DFT results

crystal & symmetry & system & functional & remark & result \\
\hline
Cd3Ga3Si2SbO14 & P321 & - & DFT (PBEsol) & - & 50th-percentile optical transition energy 9.139 eV \\
magnesium metasilicate post-perovskite & Cmcm, no. 63 & P = 4.5 GPa & DFT (PBEsol) & - & 50th-percentile optical transition energy 13.08 eV \\
In5As3S3 & Pmm2 & - & AK13 & - & 50th-percentile optical transition energy 4.902 eV \\
InAl$_3$AsSb$_3$ & Amm2, no. 38 & - & TM & - & 50th-percentile optical transition energy 3.601 eV \\
Cs$_4$BiAsO$_5$ & Cm, no. 8 & - & v2-sregTM & - & 50th-percentile optical transition energy 7.481 eV \\
antifluorite magnesium germanide & Fm$\bar{3}$m, no. 225 & under uniaxial strain of +2% in the [001] direction & r2SCAN meta-GGA & - & 50th-percentile optical transition energy 3.194 eV; strain energy 3.001 meV per atom; uniaxial stress (tension positive) 2.309 GPa \\
CdPb$_3$SSe$_3$ & Amm2, no. 38 & chemically ordered, Pm & HSE06 hybrid DFT & - & 50th-percentile optical transition energy 3.398 eV \\
LaHfSbO$_6$ & P312, no. 149 & +1% isotropic strain within the (11$\bar{2}$0) plane & MS1 & - & 50th-percentile optical transition energy 9.056 eV; strain energy 1.513 meV per atom; average in-plane stress (σ$_{xx}$ + σ$_{yy}$)/2 (tensile > 0) 1.897 GPa \\
InAl$_4$As$_4$Sb & I$\bar{4}$m2, no. 119 & P = 4 GPa & r2SCAN meta-GGA & - & 50th-percentile optical transition energy 4.632 eV \\
chalcopyrite copper aluminum disulfide & - & +2% isotropic strain within the (110) plane & r2SCAN meta-GGA & - & 50th-percentile optical transition energy 6.760 eV; strain energy 7.097 meV per atom; average in-plane stress (σ$_{xx}$ + σ$_{yy}$)/2 (tensile > 0) 3.159 GPa \\
Ga2Al3P5 & Cm & -0.75% uniaxial strain along [100] & N12 & - & 50th-percentile optical transition energy 4.785 eV \\
MgPb$_3$S$_2$SeTe & I4mm, no. 107 & - & TPSS & - & 50th-percentile optical transition energy 2.954 eV \\
GaB$_4$N$_3$P$_2$ & R3m, no. 160 & - & DFT (PBEsol) & - & 50th-percentile optical transition energy 7.105 eV \\
CuNbO$_3$ & P2$_1$/c, no. 14 & - & DFT (PBEsol) & doubtful: two programs disagree under PBEsol & 50th-percentile optical transition energy 3.168 eV \\
bismuth selenobromide (BiSeBr) & P2$_1$/m, no. 11 & - & HSE06+BSE & - & 50th-percentile optical transition energy 3.810 eV \\
germane (GeH$_4$) & P2$_1$2$_1$2$_1$, no. 19 & - & DFT-LDA & - & 50th-percentile optical transition energy 7.797 eV \\
SbAs$_3$Se$_2$Te$_4$ & Pm, no. 6 & - & rev-vdW-DF2 & - & 50th-percentile optical transition energy 1.563 eV \\
KTlC$_2$O$_6$ & R$\bar{3}$, no. 148 & - & HSE06+BSE & - & 50th-percentile optical transition energy 7.473 eV \\
Sr$_2$SnF$_8$ & C2/m, no. 12 & - & DFT (PBEsol) & - & 50th-percentile optical transition energy 12.83 eV \\
CaSn$_2$S$_3$ & P$\bar{3}$m1, no. 164 & P = 3 GPa & DFT-LDA & - & 50th-percentile optical transition energy 3.216 eV \\
Ca2Ga2O5 & Ima2 & - & DFT (PBEsol) & - & 50th-percentile optical transition energy 8.706 eV \\
silicon tetraiodide (SiI$_4$) & I$\bar{4}$3m, no. 217 & - & r²SCAN+D4 & - & 50th-percentile optical transition energy 7.306 eV \\
LiCa$_2$AgCl$_6$ & R3, no. 146 & P = 2 GPa & N12 & - & 50th-percentile optical transition energy 9.198 eV \\
ScHSSe & Cmc21 & +3% biaxial strain in the (010) plane, other dimensions held & r²SCAN+D3(BJ) & - & 50th-percentile optical transition energy 5.166 eV; strain energy 13.26 meV per atom; average in-plane stress (σ$_{xx}$ + σ$_{yy}$)/2 (tensile > 0) 3.184 GPa \\
LiTiPtGa & F$\bar{4}$3m, no. 216 & - & HSE06+BSE & - & 50th-percentile optical transition energy 3.141 eV \\
InGa$_4$AlN$_6$ & P3, no. 143 & under uniaxial strain of -1% in the [0001] direction & DFT (PBEsol) & - & 50th-percentile optical transition energy 7.153 eV; strain energy 1.184 meV per atom; uniaxial stress (tension positive) -3.063 GPa \\
HfZrSnS$_3$Se$_3$ & Cm, no. 8 & - & rev-vdW-DF2 & - & 50th-percentile optical transition energy 3.068 eV \\
2H-tungsten ditelluride & - & - & r²SCAN+rVV10 & - & 50th-percentile optical transition energy 3.620 eV \\
chalcopyrite MgSiAs2 & I-42d & -4.5% biaxial strain in the (100) plane & HLE17 & - & 50th-percentile optical transition energy 4.793 eV \\
ZnIn$_2$SnO$_6$ & R3, no. 146 & - & HSE06+BSE & - & 50th-percentile optical transition energy 7.787 eV \\
NaBaAgHfS$_4$ & P$\bar{4}$2c, no. 112 & - & MS1 & - & 50th-percentile optical transition energy 6.065 eV \\
BaSrBi$_2$O$_6$ & Cm, no. 8 & - & HSE06+BSE & - & 50th-percentile optical transition energy 3.140 eV \\